First-principles data

formula & system & functional & remark & core-level Hf 4f7/2 binding energy (from the vacuum level of the adsorbate-free surface, calibrated to one measured line) [eV] \\
\hline
hydroxylated monoclinic HfO2(001), with 7.6 bridging OH per nm² & surface Hf atom (bonded to 6 O, and to N of the adsorbate; 1.1 Å below the adsorbate-free surface's top heavy atom) beside intact adsorbed aniline, coverage 0.95 per nm² & PBEsol ΔSCF on r²SCAN+rVV10 geometries & its lab check passed, but had no case like this; its calibration, in a metal, may not carry over; less sure for a transition metal in a compound & 20.88 \\